Simulation summary

r2SCAN meta-GGA gives TiCr₂FeO₆ (R3, rhombohedral) a G of 91 GPa and a tensile modulus of 239 GPa.
r2SCAN meta-GGA predicts that Au₂Ba (P6/mmm, hexagonal) has a G of 18 GPa and a tensile modulus of 49 GPa.
r2SCAN meta-GGA gives TiAs₂ (P4/nmm, tetragonal) a G of 39 GPa and a tensile modulus of 106 GPa.
r2SCAN meta-GGA predicts that GdMg4Au4 (I4/mmm) has a G of 27 GPa and a tensile modulus of 73 GPa.
r2SCAN meta-GGA gives Pd₂MgGd₂ (P4/mbm, tetragonal) a G of 26 GPa and a tensile modulus of 70 GPa.
r2SCAN+rVV10 gives TaTlS₃ (R3̄, rhombohedral) a G of 12.8 GPa and a tensile modulus of 34.7 GPa.
r2SCAN meta-GGA gives NaSbTeO₆ (P312, trigonal) a G of 35.8 GPa and a tensile modulus of 91.2 GPa.
r2SCAN+rVV10 predicts that Hg₃Tl₂Ge₂Se₈ (C2, monoclinic) has a G of 11 GPa and a tensile modulus of 28 GPa.
r2SCAN meta-GGA gives CoBO₃ (R3̄c, rhombohedral) a G of 161.8 GPa and a tensile modulus of 397 GPa.
r2SCAN meta-GGA predicts that PdNiLaP₂ (I4̄m2, tetragonal) (ISPIN = 1) has a G of 59 GPa and a tensile modulus of 154 GPa.
r2SCAN+rVV10 gives Sc₂GeF₈ (Imm2, orthorhombic) a G of 26 GPa and a tensile modulus of 66 GPa.
r2SCAN meta-GGA gives ReLi₅O₆ (C2/m, monoclinic) a G of 69 GPa and a tensile modulus of 167 GPa.